DFT results

formula & system & theory & remark & result \\
\hline
outward hopping of O atoms at the CoSi(100) surface with Co/Si termination & least strongly bound atom of the O adlayer (5.1 nm⁻², 4 per cell), from its lowest-energy site within 2.15 Å below the surface to its lowest-energy adsorption site, other adatoms remaining on the surface & BEEF-vdW + harmonic transition-state theory on rescaled rev-vdW-DF2 geometries and vibrations & not checked against measurements; rough, as the saddle is mainly a motion of other atoms; the saddle leads to a state with another adatom moved & lg(k/s⁻¹) at 200 °C 11.6; lg(k/s⁻¹) at 300 °C 11.8; lg(k/s⁻¹) at 400 °C 12.0 \\
a-LaAlO$_{3}$ & reaction Al-O + H2 → Al-H + H-O of one molecule with one Al-O bond, for cleavage of one typical Al–O bond of length 1.81 Å, Al center bound to 5 O, departing O bound to 2 Al and 1 La, angles at O of 114° and 125° to the bond & transition-state theory on r2SCAN+rVV10 & not checked against measurements; a learned potential made the glass; other bonds change too; the search is unsure in glasses with a metal; includes the molecule's move from another atom, where it may react more easily; the attacked bond doesn't fully break; no tunnelling or back reaction & base-10 logarithm of the unimolecular rate constant in s⁻¹ for reaction of the pre-reactive complex at 400 °C 1.7; base-10 logarithm of the unimolecular rate constant in s⁻¹ for reaction of the pre-reactive complex at 900 °C 6.5 \\
a-WO$_{3}$ & reaction W-O + H2S → W-SH + H-O of one molecule with one W-O bond, at one 1.7 Å bond picked for a low product, with the attacked W bonded to 4 O, and the leaving O to 1 W & transition-state theory on r2SCAN+rVV10 & not checked against measurements; a learned potential made the glass; other bonds change too; its cells are open ones, with large voids; may be several orders of magnitude too high; the search is unsure in glasses with a metal; the attacked bond doesn't fully break; no tunnelling or back reaction & base-10 logarithm of the unimolecular rate constant in s⁻¹ for reaction of the pre-reactive complex at 25 °C 1.5; log10 per-bond rate (s⁻¹, equilibrated with 1 bar of gas, 25 °C) -2.2 \\
inward diffusion of F at the Si-terminated TaSi2(10-12) surface & the most weakly bound atom of an adsorbed layer of 9.8 F atoms/nm² (10 per cell), with the others left on the surface, from its most stable site on the surface to that up to 2.15 Å deep & rev-vdW-DF2 + harmonic transition-state theory & not checked against measurements; the layer reconstructs the surface, and other reconstructions may be lower; metastable, as a structure with a displaced host atom lies lower; a lower minimum on the outer side makes the barrier from there higher; the saddle leads to a state with another adatom moved & lg(k/s⁻¹) at 200 °C -21.0; lg(k/s⁻¹) at 300 °C -15.1; lg(k/s⁻¹) at 400 °C -11.0 \\
inward diffusion of O at the Ni/Si-terminated NiSi(010) surface & axes b < a < c, 1.7 O atoms/nm², from its most stable site up to 2.15 Å deep to that 2.15 to 4.3 Å deep & RPBE + harmonic transition-state theory on rescaled rev-vdW-DF2 geometries and vibrations & not checked against measurements; rough, as the saddle is mainly a motion of other atoms; the saddle leads to a state with a displaced host atom & lg(k/s⁻¹) at 200 °C 6.7; lg(k/s⁻¹) at 300 °C 7.8; lg(k/s⁻¹) at 400 °C 8.6 \\
inward migration of fluorine at the Si/Ti-terminated (0001) surface of Ti$_{5}$Si$_{3}$ & from the most stable adsorbed state of F to its most stable absorbed state at depth ≤ 2.15 Å, at 2.1 atoms/nm² & BEEF-vdW + harmonic transition-state theory on rescaled rev-vdW-DF2 geometries and vibrations & not checked against measurements; not fully relaxed & lg(k/s⁻¹) at 200 °C -8.8; lg(k/s⁻¹) at 300 °C -5.1; lg(k/s⁻¹) at 400 °C -2.4 \\
outward diffusion of B at the Mo(100) surface & 1.3 B atoms/nm², from its most stable site up to 2.15 Å deep to that on the surface & r2SCAN+rVV10 + harmonic transition-state theory on rescaled rev-vdW-DF2 geometries and vibrations & not checked against measurements; a host atom moved far off its site; metastable, as a structure with a displaced host atom lies lower; the saddle leads to a state with a displaced host atom & lg(k/s⁻¹) at 200 °C 7.2; lg(k/s⁻¹) at 300 °C 8.2; lg(k/s⁻¹) at 400 °C 9.0 \\
inward diffusion of H at the stepped Rh(211) surface & 1.4 H atoms/nm², from its most stable site on the surface to that up to 2.15 Å deep, no tunneling & RPBE + harmonic transition-state theory on rescaled rev-vdW-DF2 geometries and vibrations & the same calculation in rev-vdW-DF2 missed its lab check & lg(k/s⁻¹) at 200 °C 3.8; lg(k/s⁻¹) at 300 °C 5.4; lg(k/s⁻¹) at 400 °C 6.5 \\
N out-diffusion at the Ru(10$\bar{1}$1) surface & 1.5 N/nm², most stable site at 2.15–4.3 Å depth → most stable site at depth ≤ 2.15 Å & BEEF-vdW + harmonic transition-state theory on rescaled rev-vdW-DF2 geometries and vibrations & the same calculation in rev-vdW-DF2 missed its lab check & lg(k/s⁻¹) at 200 °C 1.2; lg(k/s⁻¹) at 300 °C 3.3; lg(k/s⁻¹) at 400 °C 4.7 \\
outward diffusion of H at the Al/Ru-terminated RuAl(110) surface & 1.3 H atoms/nm², from its most stable site 2.15 to 4.3 Å deep to that up to 2.15 Å deep, no tunneling & BEEF-vdW + harmonic transition-state theory on rescaled rev-vdW-DF2 geometries and vibrations & not checked against measurements & lg(k/s⁻¹) at 200 °C 11.4; lg(k/s⁻¹) at 300 °C 11.7; lg(k/s⁻¹) at 400 °C 12.0 \\
organosilicate glass (SiCOH) with one methyl group to three Si (modelled as Si30C10O55H30) & reaction Si-O + H2S → Si-SH + H-O of one molecule with one Si-O bond, at one 1.63 Å bond picked for a low transition state, with the attacked Si bonded to 4 O, and the leaving O to 2 Si at an angle of 126° to the bond & transition-state theory on r2SCAN+rVV10 & not checked against measurements; the glass is a bond-switching model; may be several orders of magnitude too high; no tunnelling or back reaction & base-10 logarithm of the unimolecular rate constant in s⁻¹ for reaction of the pre-reactive complex at 25 °C -16.1; log10 per-bond rate (s⁻¹, equilibrated with 1 bar of gas, 25 °C) -16.3 \\
a-Nb$_{2}$O$_{5}$ & reaction Nb-O + H2 → Nb-H + H-O of one molecule with one Nb-O bond, one 1.88 Å bond screened for low saddle-point and product energies, nearest neighbours 5 O for the attacked Nb and 2 Nb for the leaving O, whose bond angle is 99° & transition-state theory on r2SCAN+rVV10 & not checked against measurements; a learned potential made the glass; the search is unsure in glasses with a metal; reducing the cations instead may be far more favourable; the attacked bond doesn't fully break; no tunnelling or back reaction & base-10 logarithm of the unimolecular rate constant in s⁻¹ for reaction of the pre-reactive complex at 400 °C 9.8; log10 per-bond rate (s⁻¹, equilibrated with 1 bar of gas, 400 °C) -1.3; base-10 logarithm of the unimolecular rate constant in s⁻¹ for reaction of the pre-reactive complex at 900 °C 11.1; log10 per-bond rate (s⁻¹, equilibrated with 1 bar of gas, 900 °C) 2.1 \\